Simulation summary

pristine copper (111) substrate, surface Cu atom (bonded to 9 Cu, and to Ga of the adsorbate; level with the adsorbate-free surface's top heavy atom; one of 3 alike) beside intact adsorbed GaEt3, at a coverage of 1.14/nm²
functional: RPBE ΔSCF on r2SCAN+rVV10 geometries
remark: its lab check passed, but had no case like this
Cu 2p3/2 core-level binding energy (CLBE, Fermi-level reference, aligned to one measured peak): 932.64 eV
E_B(Cu 2p3/2) − E_B(substrate Cu 2p3/2): -0.17 eV